Computed values

tetragonal Cs2SnH5F (I4mm) by PBEsol → onset of strong absorption (10 per μm) 4.303 eV, reflectance at 589 nm 10.14 %, refractive index at 589 nm 1.935, extinction coefficient at 589 nm 0.000, refractive index at 193 nm 1.774, extinction coefficient at 193 nm 1.158
monoclinic Na4AlGaF10 (C2/m), [100], [010] shear strain component = +3.6% by PBEsol → onset of strong absorption (10 per μm) 6.782 eV, reflectance at 589 nm 2.569 %, refractive index at 589 nm 1.382, extinction coefficient at 589 nm 0.000, refractive index at 193 nm 1.593, extinction coefficient at 193 nm 0.080